Th3P4-type Th₃As₄ (temperature: 600) was studied in DFT-r2SCAN, where its largest principal value of the r2SCAN BTE lattice thermal conductivity tensor at 600 K equals 1.65 W/m-K, its average lattice thermal conductivity κ_L at 600 K without isotope scattering (Boltzmann transport equation, r2SCAN) equals 1.65 W/m-K, its four-phonon scattering rate of heat-carrying phonons normalized to their total rate at 600 K (Boltzmann equation, r2SCAN functional) equals 7 %, its phonon mean-free-path at a normalised accumulated thermal conductivity of 0.5 at 600 K (Peierls–Boltzmann equation, r²SCAN) equals 14.2 nm, its lattice contribution to the thermal conductivity along a at 600 K (Boltzmann transport, r2SCAN functional) equals 1.65 W/m-K and its b-axis κ_l at T = 600 K obtained by solving the BTE with the r²SCAN functional equals 1.65 W/m-K. Within DFT-r2SCAN, aluminium vanadate (P1̄, triclinic) (temperature: 600) is found to have a largest principal value of the r2SCAN BTE lattice thermal conductivity tensor at 600 K of 4.49 W/m-K, an average lattice thermal conductivity κ_L at 600 K without isotope scattering (Boltzmann transport equation, r2SCAN) of 4.11 W/m-K, a four-phonon scattering rate of heat-carrying phonons normalized to their total rate at 600 K (Boltzmann equation, r2SCAN functional) of 13 % and a phonon mean-free-path at a normalised accumulated thermal conductivity of 0.5 at 600 K (Peierls–Boltzmann equation, r²SCAN) of 28.3 nm.